Computed values

formula & symmetry & case & functional & remark & calculated band gap [eV] & measured \\
\hline
rhombohedral CdNiO$_{2}$ & No. 166 & +2.4% biaxial strain parallel to (0001), zero out-of-plane strain & GGA-PBE & - & 0.0 & - \\
rhombohedral TiSiC$_{2}$ & No. 160 & -0.8% axial strain in the [11$\bar{2}$0] direction & GGA-PBEsol & doubtful: the k-points may have missed a band edge, or a crossing of bands & 1.2 & - \\
SnGeSe2 & Pmc21 & - & HSE06@PBE & - & 1.1 & - \\
alpha-zirconium nitride bromide & - & constrained to the ZrNI lattice & GW (G0W0 from PBE) & - & 2.9 & - \\
CaSrHf2O6 & P4/mmm & at 3 GPa & HSE06@PBE & - & 5.6 & - \\
cubic MgTiO$_{3}$ (magnesium titanate) & No. 221 & - & GW (G0W0 from PBEsol) & - & 2.6 & MgTiO3 (R-3): band gap = 3.7 eV (298 K) \\
WHfS3Te & P3m1 & - & LDA & - & 0.0 & - \\
SnGeGaSb3Te8 & Pm & +2.4% uniaxial strain along [010] & PBE+D3(BJ) & - & 0.0 & - \\
orthorhombic Au$_{4}$In$_{7}$Sb & No. 38 & -1.5% axial strain in the [010] direction & GGA-PBEsol & - & 0.0 & - \\
hexagonal MgLaTl & No. 189 & +0.8% axial strain in the [11$\bar{2}$0] direction & GGA-PBEsol & - & 0.0 & - \\
monoclinic ZrGeSiO$_{6}$ & No. 3 & at 5 gigapascals & HSE06@PBE & - & 6.4 & - \\
L10 PtNi & P4/mmm & at 8 GPa & WC & - & 0.0 & Pt0.5Ni0.5 (alloy, disordered fcc, Fm-3m) at ambient pressure: band gap = 0 eV (a metal, no gap) \\
monoclinic Sn$_{2}$Si$_{2}$SO$_{7}$ & No. 8 & - & LDA & - & 0.9 & - \\
Ga5AlN6 & R3 & +1.6% uniaxial strain along [0001] & HSE06@PBE & - & 3.2 & - \\
KLaZrTiO6 & P2/m & - & HSE & - & 3.6 & - \\
trigonal In$_{6}$Sb$_{5}$N & No. 157 & under biaxial strain of -3.6% in the (0001) plane & GGA-PBEsol & - & 0.0 & - \\